First-principles data

Calculations on Sb₄Se₃Te₃ (C2/m) with PBEsol+D3 yield a ΔHf of -0.19 eV/atom.
Calculations on a sheet of CrSBr with HSE03 yield a calculated band gap of 1.56 eV.
With PBE+D3, we obtain for a sheet of InGaSe₂ (R3m) (4 layers) (remark: doubtful) an electron affinity χ of 4.99 eV.
Calculations on the Hᵢ⁰ defect in moncheite (PtTe₂) (27-atom cell) with DFT-PBEsol yield a DOS near EF (about ±0.4 eV) of 0.372 states/eV per atom.
Calculations on the (010) Mo₃WSi₈ surface (Immm) (7.9 Å film) with DFT-PBEsol yield a DOS near EF (about ±0.2 eV) of 0.501 states/eV per atom.
With DFT-PBE, we obtain for the V(N)⁰ defect in WN (P6₃mc) (36-atom cell) a DOS near EF (about ±0.4 eV) of 0.676 states/eV per atom.
Calculations on a sheet of InGaS₂ with DFT-PBEsol (remark: doubtful) yield a harmonic average of the effective mass of holes over crystal directions of 3.149 m0.
Calculations on GeNiSi (F4̄3m) with DFT-PBE yield a DOS near EF (about ±0.2 eV) of 0.340 states/eV per atom and a Fermi velocity averaged over the Fermi surface of 7.658 10⁵ m/s.
Calculations on the (001) surface of Li (Fm-3m) (19.4 Å film) with DFT (LDA) yield a calculated band gap of 0.00 eV. When bulk Li (phase not stated) is measured, the band gap is 0 eV (a metal, no gap).
With DFT-PBEsol, we obtain for the Zr(Lu) defect in MgAgAs-type LuNiSb (1 in 8) an energy of substitution of 0.45 eV.
Calculations on the Nb(W) defect in WMoS₃Se (P3m1) (1 in 4) with r2SCAN+rVV10 (remark: doubtful: it includes the strain energy of another functional's geometry) yield an energy of substitution of -0.91 eV.
Calculations on the (112̄0) BaAlSi surface (P6̄m2) (8.6 Å film) with DFT-PBEsol yield a surface energy of 0.93 J/m^2.
With DFT-PBEsol, we obtain for the (110) ZrTiSi₄ surface (F222) (4.3 Å film) (remark: doubtful: it includes the strain energy of another functional's geometry) a surface energy of 2.00 J/m^2.
With RPBE, we obtain for RbBa₃ (P6₃/mmc) a ΔHf of 0.24 eV/atom.
Calculations on the Si(N) defect in Li₃BN₂ (I4₁/amd) (1 in 8) with DFT-PBEsol (remark: doubtful) yield a total spin moment ms of the cell of 0.500 μB and a largest single-site spin moment (m_max) of 0.099 μB.
With DFT-PBE, we obtain for a (0001) film of AuAg₃ (about 7 Å thick) (remark: doubtful) a DOS near EF (about ±0.2 eV) of 0.482 states/eV per atom.